Computed values

When the gas-phase reaction Ti(OMe)3(OEt) → Ti(OH)(OMe)3 + C2H4 is calculated with transition-state theory on ωB97M-V//PBE0-D3(BJ) (remark: not checked against measurements), the log10 of the high-pressure rate constant in s⁻¹ (200 °C) is -15.9, the log10 of the high-pressure rate constant in s⁻¹ (300 °C) is -10.6 and the log10 of the high-pressure rate constant in s⁻¹ (400 °C) is -7.0.
We ran transition-state theory on PBE0-D3(BJ) on the gas-phase reaction SnMe3(NEt2) → SnMe3(NHEt) + C2H4 (remark: not checked against measurements) and found that its log10 of the high-pressure rate constant in s⁻¹ (200 °C) is -13.8, its log10 of the high-pressure rate constant in s⁻¹ (300 °C) is -9.0 and its log10 of the high-pressure rate constant in s⁻¹ (400 °C) is -5.7.
When the gas-phase reaction AlH2(NEt2) → AlH3 + EtN=CHMe is calculated with transition-state theory on ωB97M(2)//PBE0-D3(BJ) (remark: not checked against measurements; the saddle lies below the separated products), the log10 of the high-pressure rate constant in s⁻¹ (200 °C) is -2.8, the log10 of the high-pressure rate constant in s⁻¹ (300 °C) is 0.1 and the log10 of the high-pressure rate constant in s⁻¹ (400 °C) is 2.1.
When the gas-phase reaction P(NEt2)3 → P(NHEt)(NEt2)2 + C2H4 is calculated with transition-state theory on ωB97M-V//PBE0-D3(BJ) (remark: not checked against measurements), the log10 of the high-pressure rate constant in s⁻¹ (200 °C) is -18.6, the log10 of the high-pressure rate constant in s⁻¹ (300 °C) is -13.0 and the log10 of the high-pressure rate constant in s⁻¹ (400 °C) is -9.0.
We ran transition-state theory on ωB97M(2)//PBE0-D3(BJ) on the gas-phase reaction TaO(OiPr)3 → TaO(OH)(OiPr)2 + propene (remark: not checked against measurements) and found that its log10 of the high-pressure rate constant in s⁻¹ (200 °C) is -12.3, its log10 of the high-pressure rate constant in s⁻¹ (300 °C) is -7.5 and its log10 of the high-pressure rate constant in s⁻¹ (400 °C) is -4.2.
When the gas-phase reaction Sb(NHMe)3 → SbH(NHMe)2 + HN=CH2 is calculated with transition-state theory on ωB97M-V//PBE0-D3(BJ) (remark: not checked against measurements), the log10 of the high-pressure rate constant in s⁻¹ (200 °C) is -10.2, the log10 of the high-pressure rate constant in s⁻¹ (300 °C) is -6.1 and the log10 of the high-pressure rate constant in s⁻¹ (400 °C) is -3.2.
We ran transition-state theory on ωB97M-V//PBE0-D3(BJ) on the gas-phase reaction Hf(NHtBu)4 → Hf(NH2)(NHtBu)3 + Me2C=CH2 (remark: not checked against measurements) and found that its log10 of the high-pressure rate constant in s⁻¹ (200 °C) is -19.0, its log10 of the high-pressure rate constant in s⁻¹ (300 °C) is -13.3 and its log10 of the high-pressure rate constant in s⁻¹ (400 °C) is -9.3.
When the gas-phase reaction InEt → InH + C2H4 is calculated with transition-state theory on r2SCAN-D4//PBE0-D3(BJ) (remark: not checked against measurements; the saddle lies below the separated products), the log10 of the high-pressure rate constant in s⁻¹ (200 °C) is 3.1, the log10 of the high-pressure rate constant in s⁻¹ (300 °C) is 4.9 and the log10 of the high-pressure rate constant in s⁻¹ (400 °C) is 6.1.
We ran transition-state theory on r2SCAN-D4//PBE0-D3(BJ) on the gas-phase reaction HfCl3(OEt) → HfCl3(OH) + C2H4 (remark: not checked against measurements) and found that its log10 of the high-pressure rate constant in s⁻¹ (200 °C) is -13.3, its log10 of the high-pressure rate constant in s⁻¹ (300 °C) is -8.6 and its log10 of the high-pressure rate constant in s⁻¹ (400 °C) is -5.2.
We ran transition-state theory on ωB97M(2)//PBE0-D3(BJ) on the gas-phase reaction ZrCl3(NHEt) → ZrHCl3 + HN=CHMe (remark: not checked against measurements; the saddle lies below the separated products) and found that its log10 of the high-pressure rate constant in s⁻¹ (200 °C) is -6.6, its log10 of the high-pressure rate constant in s⁻¹ (300 °C) is -2.5 and its log10 of the high-pressure rate constant in s⁻¹ (400 °C) is -0.1.
When the gas-phase reaction Sr(OiPr)2 → SrH(OiPr) + Me2CO is calculated with transition-state theory on ωB97M(2)//ωB97M-V (remark: not checked against measurements; the saddle lies below the separated products), the log10 of the high-pressure rate constant in s⁻¹ (200 °C) is -3.9, the log10 of the high-pressure rate constant in s⁻¹ (300 °C) is 0.2 and the log10 of the high-pressure rate constant in s⁻¹ (400 °C) is 3.1.
We ran transition-state theory on ωB97M(2)//PBE0-D3(BJ) on the gas-phase reaction Be(NEt2)2 → Be(NHEt)(NEt2) + C2H4 (remark: not checked against measurements) and found that its log10 of the high-pressure rate constant in s⁻¹ (200 °C) is -18.7, its log10 of the high-pressure rate constant in s⁻¹ (300 °C) is -13.1 and its log10 of the high-pressure rate constant in s⁻¹ (400 °C) is -9.1.
When the gas-phase reaction Si(NEtMe)(OMe)3 → Si(NHMe)(OMe)3 + C2H4 is calculated with transition-state theory on ωB97M-V//PBE0-D3(BJ) (remark: not checked against measurements), the log10 of the high-pressure rate constant in s⁻¹ (200 °C) is -18.9, the log10 of the high-pressure rate constant in s⁻¹ (300 °C) is -13.3 and the log10 of the high-pressure rate constant in s⁻¹ (400 °C) is -9.3.
When the gas-phase reaction ZnCl(O2CH) → ZnHCl + CO2 is calculated with transition-state theory on CCSD(T)//PBE0-D3(BJ) (remark: not checked against measurements), the log10 of the high-pressure rate constant in s⁻¹ (200 °C) is -4.0, the log10 of the high-pressure rate constant in s⁻¹ (300 °C) is -0.9 and the log10 of the high-pressure rate constant in s⁻¹ (400 °C) is 1.3.
We ran transition-state theory on ωB97M(2)//PBE0-D3(BJ) on the gas-phase reaction Al(NEt2)3 → AlH(NEt2)2 + EtN=CHMe (remark: not checked against measurements) and found that its log10 of the high-pressure rate constant in s⁻¹ (200 °C) is -4.8, its log10 of the high-pressure rate constant in s⁻¹ (300 °C) is -1.6 and its log10 of the high-pressure rate constant in s⁻¹ (400 °C) is 0.6.
When the gas-phase reaction GaH2(NMe2) → GaH + HNMe2 is calculated with transition-state theory on PBE0-D3(BJ) (remark: not checked against measurements), the log10 of the high-pressure rate constant in s⁻¹ (200 °C) is -12.6, the log10 of the high-pressure rate constant in s⁻¹ (300 °C) is -7.9 and the log10 of the high-pressure rate constant in s⁻¹ (400 °C) is -4.7.